crystal; space group; functional; remark; highest Γ-point phonon frequency [1/cm]
orthorhombic NbWMo2; Cmmm; GGA-PBEsol; without LO-TO splitting; 254
rhombohedral ZrTi2NbN4; R3m; MACE-MPA-0 (machine-learned potential); without LO-TO splitting; 539
monoclinic Fe2GaN; P2_1; PET-OMat-S (machine-learned potential); without LO-TO splitting; 626
monoclinic Co2SbAsS2; P2_1; PET-OMat-S (machine-learned potential); without LO-TO splitting; 365
tetragonal TiTaRu2; P4/mmm; PET-MAD-S 1.6 (machine-learned potential); without LO-TO splitting; 235
monoclinic Pt2S2SeTe; Cm; PET-OMat-S (machine-learned potential); "doubtful: it relaxed to a cell whose proportions differ from the given one's by over 8%; without LO-TO splitting"; 308
trigonal Al2CS; P3m1; GGA-PBE; without LO-TO splitting; 717
orthorhombic V3Si4As2; C222; PET-MAD-S 1.6 (machine-learned potential); without LO-TO splitting; 440
BiSb3Se3Te3; Pm; PET-MAD-S 1.6+D3(BJ) (machine-learned potential); without LO-TO splitting; 184
tetragonal BeZn4Se5; I-4m2; PET-OMat-S (machine-learned potential); without LO-TO splitting; 493
orthorhombic ordered Hf0.5Ti0.5Si2; Amm2; PET-MAD-S 1.6 (machine-learned potential); without LO-TO splitting; 459
tetragonal ordered Ga0.8Al0.2As; I-4; PET-OMat-S+D3(BJ) (machine-learned potential); without LO-TO splitting; 350
orthorhombic Fe3PtPdNi; Amm2; EAM (force field); without LO-TO splitting; 260
tetragonal titanium orthosilicate; I4_1md; MACE-MPA-0 (machine-learned potential); without LO-TO splitting; 859
orthorhombic IrPtSi2; Pmc2_1; PET-OMat-S (machine-learned potential); without LO-TO splitting; 425
orthorhombic ordered ThSi0.5Ge0.5; Pmc2_1; GGA-PBEsol; without LO-TO splitting; 271
rhombohedral GaAl4As4Sb; R3m; PET-MAD-S 1.6 (machine-learned potential); without LO-TO splitting; 381
cubic CrFeCoZn; F-43m; GGA-PBEsol; without LO-TO splitting; 274
rhombohedral SnGeSeTe; R3m; GGA-PBEsol; without LO-TO splitting; 164
monoclinic ordered Sc0.6Ga0.4N; C2/m; SevenNet-0 (machine-learned potential); without LO-TO splitting; 608
monoclinic zinc tin trioxide; C2/m; MACE-MPA-0 (machine-learned potential); without LO-TO splitting; 630
monoclinic ordered GaP0.8As0.2; Cm; SevenNet-l3i5 (machine-learned potential); without LO-TO splitting; 330
Lu2Pt2BiSb; R3m; PET-OMAD-S (machine-learned potential); without LO-TO splitting; 149
tetragonal Fe2CoPd; P4/mmm; GGA-PBEsol; without LO-TO splitting; 266
monoclinic ordered Sn0.5Si0.5O2; Pc; MACE-MPA-0+D3(BJ) (machine-learned potential); without LO-TO splitting; 978
Al5P4As; R3m; PET-OMAD-S+D3(BJ) (machine-learned potential); without LO-TO splitting; 473
rhombohedral Fe4CoNi2; R-3m; MEAM (force field); without LO-TO splitting; 285
HfTiGe2; Amm2; DFT-LDA; without LO-TO splitting; 282
monoclinic ordered InSe0.75S0.25; C2/m; PET-OMAD-S+D3(BJ) (machine-learned potential); without LO-TO splitting; 282
rhombohedral Sb2STe2; R3m; PBE+D3(BJ); without LO-TO splitting; 210
AgCuClBr; P3m1; PET-MAD-S 1.6+D3(BJ) (machine-learned potential); without LO-TO splitting; 248
hexagonal HfNbN2; P-6m2; PET-OMAD-S (machine-learned potential); without LO-TO splitting; 621